Al8 As6 B1 In1 Sb4 (Pm, No. 6) / r²SCAN+rVV10 (remark: doubtful: it includes the strain energy of another functional's geometry) / BAl₄As₃Sb₂–InAl₄As₃Sb₂ mixing energy (R3m endmembers as reference): -13.49 meV/atom